Calculated properties

ordered In0.125Al0.875N (space group Cm), Ag_In defect, chemically ordered alloy by DD-RSH-CAM => nearest-neighbour Ag–N distance, charge state +1 2.14 angstrom, off-center distance of the Ag dopant, charge state +1 0.01 angstrom, nearest-neighbour Ag–N distance, charge state 0 2.13 angstrom, off-center distance of the Ag dopant, charge state 0 0.07 angstrom, nearest-neighbour Ag–N distance, charge state -1 2.14 angstrom, off-center distance of the Ag dopant, charge state -1 0.06 angstrom